1. Ga6P3SbAs2 [Cm]: PET-MAD-S 1.6 (machine-learned potential) bulk modulus K 67 GPa
2. sodium selenoantimonate [I4̄2m, tetragonal]: DFT-r2SCAN formation enthalpy -0.8 eV/atom
3. Ti₂WNi [Fm3̄m, cubic], +1.5% uniaxial strain along [001], other dimensions held: DFT-r2SCAN mean nearest-neighbor separation 2.675 Å, minimum distance from Ti to its nearest neighbors 2.675 Å, first-shell Ti bond distance (max.) 2.675 Å
4. Sr₂ZnAsSb [P2₁/m, monoclinic]: DFT (LDA) formation enthalpy -0.9 eV/atom
5. GeSiC₂ [P6̄m2, hexagonal]: r²SCAN+D3(BJ) atomic volume 15 A^3/atom
6. ScZr₄Mg [Cmmm, orthorhombic]: DFT-HSE06 lowest q = 0 optical phonon frequency ν_opt (minus sign if imaginary) 104.4 cm⁻¹
7. Pd₅SiAs [P4/mmm, tetragonal]: DFT-PBEsol (remark: without LO-TO splitting) ω_max(Γ) 250 cm⁻¹
8. SrRuTeO₆ [P312, trigonal], at 20 GPa: r²SCAN+SOC largest single-site spin moment (m_max) 1.490 μB, largest absolute orbital contribution to an atom's magnetic moment 0.027 μB
9. KLiMgTe₂ [I4̄m2, tetragonal]: WC m_e* 0.21 m_e
10. Pb3CdSnS5 [R3m], -1% uniaxial strain along [0001]: DFT-HSE06 calculated E_g (direct) 0.736 eV, E_strain 0.481 meV per atom, axial stress under uniaxial loading (tensile positive) -0.615 GPa
11. chalcopyrite BeSnAs₂: PET-OMAD-S (machine-learned potential) (remark: without LO-TO splitting) ω_max(Γ) 528 cm⁻¹
12. Y₂InS [R3̄m, rhombohedral]: LDA (VWN) DOS near E_F (about ±0.2 eV) 0.507 states/eV per atom